Relaxed structures from a DFT study of Ir(CH2CHCH2)(CO)3 adsorbed on Ir(111) precovered with 5.6 CO per nm²

They can include metastable forms and reference structures, such as a clean host or a free molecule. Learned potentials proposed many of the starting structures, and made any amorphous part.

A slab (C15H5Ir151O12), relaxed in rev-vdW-DF2 with the first 100 atoms held:
183
Lattice="13.643 0 0 -6.8215 11.8152 0 0 0 35" pbc="T T F"
Ir 1.364 0.788 6
Ir 4.093 0.788 6
Ir 6.821 0.788 6
Ir 9.55 0.788 6
Ir 12.279 0.788 6
Ir 0 3.151 6
Ir 2.729 3.151 6
Ir 5.457 3.151 6
Ir 8.186 3.151 6
Ir 10.914 3.151 6
Ir -1.364 5.514 6
Ir 1.364 5.514 6
Ir 4.093 5.514 6
Ir 6.822 5.514 6
Ir 9.55 5.514 6
Ir -2.729 7.877 6
Ir 0 7.877 6
Ir 2.729 7.877 6
Ir 5.457 7.877 6
Ir 8.186 7.877 6
Ir -4.093 10.24 6
Ir -1.364 10.24 6
Ir 1.364 10.24 6
Ir 4.093 10.24 6
Ir 6.822 10.24 6
Ir 0 0 8.228
Ir 2.729 0 8.228
Ir 5.457 0 8.228
Ir 8.186 0 8.228
Ir 10.914 0 8.228
Ir -1.364 2.363 8.228
Ir 1.364 2.363 8.228
Ir 4.093 2.363 8.228
Ir 6.822 2.363 8.228
Ir 9.55 2.363 8.228
Ir -2.729 4.726 8.228
Ir 0 4.726 8.228
Ir 2.729 4.726 8.228
Ir 5.457 4.726 8.228
Ir 8.186 4.726 8.228
Ir -4.093 7.089 8.228
Ir -1.364 7.089 8.228
Ir 1.364 7.089 8.228
Ir 4.093 7.089 8.228
Ir 6.821 7.089 8.228
Ir -5.457 9.452 8.228
Ir -2.729 9.452 8.228
Ir 0 9.452 8.228
Ir 2.729 9.452 8.228
Ir 5.457 9.452 8.228
Ir 0 1.575 10.456
Ir 2.729 1.575 10.456
Ir 5.457 1.575 10.456
Ir 8.186 1.575 10.456
Ir 10.914 1.575 10.456
Ir -1.364 3.938 10.456
Ir 1.364 3.938 10.456
Ir 4.093 3.938 10.456
Ir 6.822 3.938 10.456
Ir 9.55 3.938 10.456
Ir -2.729 6.301 10.456
Ir 0 6.301 10.456
Ir 2.729 6.301 10.456
Ir 5.457 6.301 10.456
Ir 8.186 6.301 10.456
Ir -4.093 8.665 10.456
Ir -1.364 8.665 10.456
Ir 1.364 8.665 10.456
Ir 4.093 8.665 10.456
Ir 6.821 8.665 10.456
Ir -5.457 11.027 10.456
Ir -2.729 11.027 10.456
Ir 0 11.027 10.456
Ir 2.729 11.027 10.456
Ir 5.457 11.027 10.456
Ir 1.364 0.788 12.684
Ir 4.093 0.788 12.684
Ir 6.821 0.788 12.684
Ir 9.55 0.788 12.684
Ir 12.279 0.788 12.684
Ir 0 3.151 12.684
Ir 2.729 3.151 12.684
Ir 5.457 3.151 12.684
Ir 8.186 3.151 12.684
Ir 10.914 3.151 12.684
Ir -1.364 5.514 12.684
Ir 1.364 5.514 12.684
Ir 4.093 5.514 12.684
Ir 6.822 5.514 12.684
Ir 9.55 5.514 12.684
Ir -2.729 7.877 12.684
Ir 0 7.877 12.684
Ir 2.729 7.877 12.684
Ir 5.457 7.877 12.684
Ir 8.186 7.877 12.684
Ir -4.093 10.24 12.684
Ir -1.364 10.24 12.684
Ir 1.364 10.24 12.684
Ir 4.093 10.24 12.684
Ir 6.822 10.24 12.684
Ir 2.729 0.012 14.892
Ir 5.459 0.02 14.902
Ir 8.177 0.01 14.893
Ir 4.093 2.343 14.94
Ir -1.367 2.376 14.879
Ir 1.364 2.366 14.888
Ir 9.538 2.366 14.894
Ir -2.712 4.734 14.923
Ir -0.011 4.73 14.901
Ir 2.743 4.725 14.929
Ir 5.456 4.706 14.913
Ir 8.189 4.722 14.889
Ir -4.085 7.084 14.884
Ir -1.367 7.077 14.9
Ir 1.374 7.093 14.925
Ir 4.079 7.082 14.907
Ir 6.816 7.09 14.892
Ir 2.722 9.441 14.898
Ir 8.163 9.444 14.895
Ir -2.723 9.455 14.888
Ir 0.012 9.454 14.915
Ir 5.466 9.456 14.926
Ir 4.091 11.809 14.893
Ir 6.808 11.802 14.893
Ir 6.821 2.359 15.004
Ir -0.035 1.578 17.03
Ir 10.936 1.587 17.03
Ir 1.347 3.951 17.046
Ir 5.458 6.321 17.046
Ir 8.211 6.322 17.033
Ir -4.075 8.692 17.046
Ir -5.454 11.001 17.043
Ir -2.736 11.019 17.049
Ir 2.737 11.013 17.04
Ir 4.09 3.937 17.097
Ir 9.566 3.95 17.053
Ir -0.004 6.305 17.064
Ir -1.38 8.689 17.057
Ir 4.095 8.666 17.061
Ir -0.023 11.043 17.075
Ir 2.655 1.544 17.242
Ir 8.223 1.562 17.297
Ir -1.35 3.933 17.305
Ir 6.869 3.987 17.265
Ir -2.728 6.346 17.311
Ir 2.737 6.292 17.301
Ir 6.837 8.647 17.303
Ir 1.352 8.7 17.294
Ir 5.446 11.048 17.302
Ir 5.446 1.556 17.444
C 8.82 1.226 19.014
C 2.077 1.54 19.002
C 6.993 4.495 19.039
C 4.838 2.361 19.127
C -1.27 3.773 19.14
C 2.808 6.136 19.138
C -2.826 6.514 19.142
C 6.955 8.489 19.135
C 1.386 8.828 19.125
C 5.386 11.196 19.139
O 4.289 3.47 19.247
H -3.317 10.851 19.473
H -0.959 10.159 19.672
O 9.221 0.984 20.079
O 1.706 1.536 20.103
O 7.071 4.831 20.147
O -1.224 3.669 20.291
O 2.855 6.021 20.288
O -2.888 6.636 20.292
O 7.034 8.389 20.286
O 1.422 8.917 20.282
O 5.352 11.29 20.291
C -2.797 11.06 20.417
Ir 5.393 1.002 20.49
C -1.454 10.58 20.554
C 6.872 2.024 21.183
H -3.454 11.071 21.291
H 0.37 10.693 21.699
C -0.699 10.904 21.683
C 4.242 1.615 21.846
O 7.624 2.56 21.863
H -1.179 11.067 22.65
O 3.534 2.022 22.653
